Calculated properties

At the DFT (PBEsol) level, Sr2CoPt3Si4 (space group No. 115) shows a bulk modulus K of 124 GPa.